Q: What does HSEsol give for a sheet of ScInS3 (P21/m) (2 layers)?
A: The E_vac − E_CBM is 4.22 eV.

Q: What does r²SCAN give for MgZnSSe (R3m)?
A: The calculated smallest direct gap is 2.543 eV.